DFT-PBEsol run on AcHgO6I [P312] finished: Debye characteristic temperature from elastic data = 273.9 K
CAM-B3LYP run on Sc2Se2Te [Immm, No. 71] finished: calculated energy band gap = 4.06 eV
DFT-r2SCAN run on In3AsSb2 [P3m1, No. 156], using the In3PSb2 cell parameters finished: ⟨d_NN⟩ = 2.714 Å, average distance from the As site to its 4 nearest neighbors = 2.682 Å
MS-B86bl run on Li5AgCu4 [Cmmm, No. 65] finished: formation energy = -0.04 eV atom⁻¹